First-principles data

| crystal | space group | system | theory | result |
|---|---|---|---|---|
| Cu1 Ti3 | Pm-3n, no. 223 | - | PBEsol | polycrystalline longitudinal sound velocity 6.085 km/s; polycrystalline transverse sound velocity 3.210 km/s; elastic Debye temperature θ_D 433.5 K |
| Li1 O5 Ta2 | Cmcm, no. 63 | - | AM05 | density of states within about 0.4 eV of the Fermi energy 0.107 states/eV per atom |
| wurtzite GaN | - | under uniaxial strain of -1% in the [1-100] direction | WC | ΔE vs. the undeformed cell 1.238 meV/atom |
| AuGaTe2 | I4/mcm | - | PBE | formation enthalpy 0.09 eV per atom |